Simulation summary

With GGA-PBEsol, we obtain for GaSn₂Sb (I-42d, #122) an elastic modulus C33 of 66.23 GPa, an elastic modulus C44 of 28.86 GPa, a Hill-averaged Poisson ratio of 0.278, a hardness (Vickers, empirical estimate) of 3.461 GPa, a longitudinal wave velocity of the polycrystalline aggregate of 3.657 km s⁻¹ and a S-wave velocity of the polycrystalline material of 2.028 km s⁻¹.

Calculations on MgIr₂Zn₆ (R-3m, #166) with GGA-PBEsol yield an elastic modulus C33 of 296.1 GPa, an elastic modulus C44 of 54.86 GPa, a Hill-averaged Poisson ratio of 0.305, a longitudinal wave velocity of the polycrystalline aggregate of 4.735 km s⁻¹, a S-wave velocity of the polycrystalline material of 2.506 km s⁻¹ and a Debye temperature ΘD from the average sound velocity of 347.9 K.

Calculations on Mg₃Rh₃In (R-3m, #166) with GGA-PBEsol yield an elastic modulus C33 of 177.9 GPa, an elastic modulus C44 of 60.85 GPa and a Hill-averaged Poisson ratio of 0.269.

Calculations on Mg₂TaPt₃ (P4/mmm, #123) with GGA-PBEsol yield an elastic modulus C33 of 214.1 GPa, an elastic modulus C44 of 103.9 GPa, a Hill-averaged Poisson ratio of 0.279, a longitudinal wave velocity of the polycrystalline aggregate of 4.353 km s⁻¹, a S-wave velocity of the polycrystalline material of 2.409 km s⁻¹ and a Debye temperature ΘD from the average sound velocity of 320.1 K.

Measurements on NbC (Fm-3m) find a Poisson's ratio of 0.22 (298 K). Calculations on NbC (P-6m2, #187) with HSE yield an elastic modulus C33 of 772.9 GPa, an elastic modulus C44 of 37.96 GPa and a Hill-averaged Poisson ratio of 0.340.

With GGA-PBEsol, we obtain for TaNbPd (P4/nmm, #129) an elastic modulus C33 of 302.9 GPa, an elastic modulus C44 of 67.94 GPa, a Hill-averaged Poisson ratio of 0.353, a longitudinal wave velocity of the polycrystalline aggregate of 4.855 km s⁻¹, a S-wave velocity of the polycrystalline material of 2.316 km s⁻¹ and a Debye temperature ΘD from the average sound velocity of 304.3 K.

With GGA-PBEsol, we obtain for Ni12ZnSb3 (P4/mmm) an elastic modulus C33 of 264.2 GPa, an elastic modulus C44 of 104.4 GPa and a Hill-averaged Poisson ratio of 0.314.

Calculations on CuAl₂PSe₂ (F222, #22) with GGA-PBEsol (remark: doubtful: it relaxed to a cell whose proportions differ from the given one's by over 8%) yield an elastic modulus C33 of 104.6 GPa, an elastic modulus C44 of 42.07 GPa, a Hill-averaged Poisson ratio of 0.316, a longitudinal wave velocity of the polycrystalline aggregate of 5.492 km s⁻¹, a S-wave velocity of the polycrystalline material of 2.847 km s⁻¹ and a Debye temperature ΘD from the average sound velocity of 343.3 K.

With GGA-PBEsol, we obtain for LaPt₄Zn₂Al (R-3m, #166) an elastic modulus C33 of 175.9 GPa, an elastic modulus C44 of 27.95 GPa, a Hill-averaged Poisson ratio of 0.378, a longitudinal wave velocity of the polycrystalline aggregate of 3.786 km s⁻¹, a S-wave velocity of the polycrystalline material of 1.675 km s⁻¹ and a Debye temperature ΘD from the average sound velocity of 218.5 K.

With GGA-PBEsol, we obtain for Y₃ScAl₄ (P4/mmm, #123) an elastic modulus C33 of 92.45 GPa, an elastic modulus C44 of 74.07 GPa and a Hill-averaged Poisson ratio of 0.257.

With GGA-PBEsol, we obtain for CsCaInBr₆ (P312, #149) an elastic modulus C33 of 12.19 GPa, an elastic modulus C44 of 5.02 GPa, a Hill-averaged Poisson ratio of 0.346, a longitudinal wave velocity of the polycrystalline aggregate of 2.220 km s⁻¹, a S-wave velocity of the polycrystalline material of 1.078 km s⁻¹ and a Debye temperature ΘD from the average sound velocity of 105.6 K.

With GGA-PBEsol, we obtain for Co₄NiSi₁₀ (I4/mmm, #139) an elastic modulus C33 of 262.7 GPa, an elastic modulus C44 of 105.7 GPa and a Hill-averaged Poisson ratio of 0.314.

Calculations on InGa₅BAs₇ (R3m, #160) with GGA-PBEsol yield an elastic modulus C33 of 155.0 GPa, an elastic modulus C44 of 37.34 GPa, a Hill-averaged Poisson ratio of 0.259 and a hardness (Vickers, empirical estimate) of 6.127 GPa.

With LDA, we obtain for Cs2MgBr2Cl2 (I4/mmm) an elastic modulus C33 of 46.64 GPa, an elastic modulus C44 of 3.14 GPa, an ω_max(Γ) of the simulation cell of 245.7 cm⁻¹, a Hill-averaged Poisson ratio of 0.341, a longitudinal wave velocity of the polycrystalline aggregate of 3.055 km s⁻¹ and a S-wave velocity of the polycrystalline material of 1.500 km s⁻¹.

Calculations on Zr2PbO2 (I4/mmm) with GGA-PBEsol yield an elastic modulus C33 of 205.8 GPa, an elastic modulus C44 of 62.91 GPa and a Hill-averaged Poisson ratio of 0.348.

Calculations on Al₄Ti₃C₆ (R-3m, #166) with GGA-PBEsol yield an elastic modulus C33 of 380.8 GPa, an elastic modulus C44 of 129.0 GPa and a Hill-averaged Poisson ratio of 0.242.

Calculations on Ti3MoGa2 (P4/mmm) with GGA-PBEsol yield an elastic modulus C33 of 199.8 GPa, an elastic modulus C44 of 64.49 GPa, a Hill-averaged Poisson ratio of 0.342, a longitudinal wave velocity of the polycrystalline aggregate of 5.557 km s⁻¹, a S-wave velocity of the polycrystalline material of 2.724 km s⁻¹ and a Debye temperature ΘD from the average sound velocity of 366.5 K.

With vdW-DF2, we obtain for BaPdGa (P6₃/mmc, #194) an elastic modulus C33 of 44.41 GPa, an elastic modulus C44 of 9.35 GPa and a Hill-averaged Poisson ratio of 0.423.

With GGA-PBEsol, we obtain for CuAu-ordered CuInS2 (P-4m2) an elastic modulus C33 of 97.31 GPa, an elastic modulus C44 of 35.73 GPa and a Hill-averaged Poisson ratio of 0.345.

Calculations on MgLaNi₂Ga₂ (P-3m1, #164) with GGA-PBEsol yield an elastic modulus C33 of 137.8 GPa, an elastic modulus C44 of 36.00 GPa, a Hill-averaged Poisson ratio of 0.310, a longitudinal wave velocity of the polycrystalline aggregate of 4.676 km s⁻¹, a S-wave velocity of the polycrystalline material of 2.454 km s⁻¹ and a Debye temperature ΘD from the average sound velocity of 314.3 K.

With GGA-PBEsol, we obtain for CoAl₆Si₂ (P-62m, #189) an elastic modulus C33 of 179.2 GPa, an elastic modulus C44 of 65.77 GPa and a Hill-averaged Poisson ratio of 0.235.

With GGA-PBEsol, we obtain for V₃Mo₅ (P4/mmm, #123) an elastic modulus C33 of 456.6 GPa, an elastic modulus C44 of 78.69 GPa and a Hill-averaged Poisson ratio of 0.320.

Calculations on Hf₃RhS₆ (R-3, #148) with GGA-PBEsol yield an elastic modulus C33 of 147.2 GPa, an elastic modulus C44 of 51.78 GPa, a Hill-averaged Poisson ratio of 0.236, a longitudinal wave velocity of the polycrystalline aggregate of 4.510 km s⁻¹, a S-wave velocity of the polycrystalline material of 2.651 km s⁻¹ and a Debye temperature ΘD from the average sound velocity of 330.5 K.

Calculations on Cs₃Ag₃P₂ (R-3m, #166) with GGA-PBEsol yield an elastic modulus C33 of 45.08 GPa, an elastic modulus C44 of 9.21 GPa, a Hill-averaged Poisson ratio of 0.340, a longitudinal wave velocity of the polycrystalline aggregate of 2.550 km s⁻¹, a S-wave velocity of the polycrystalline material of 1.255 km s⁻¹ and a Debye temperature ΘD from the average sound velocity of 134.6 K.